Q: What does HSE06 on r2SCAN+rVV10 geometries give for wurtzite AlN with Li on 12.5% of the cation sites and P on 12.5% of the cation sites (stress-free, one quasi-random Al36Li6P6N48 cell, uniform polarization reversal through the layered hexagonal structure) (remark: not checked against measurements)?
A: The barrier height for polarization switching is 147.8 meV per formula unit.

Task: estimate the r²SCAN result for wurtzite ZnO with Cd on 25% of the cation sites ((0001) film at -1% biaxial strain, one quasi-random Zn36Cd12O48 cell, uniform polarization reversal through the layered hexagonal structure) (remark: not checked against measurements).
Answer: barrier height for polarization switching 269.8 meV per formula unit, reaction energy of polarization switching, E_final − E_initial, without dopant rearrangement 0.9 meV per formula unit and spontaneous polarization P_s (half the switched charge along c) 83.1 μC/cm2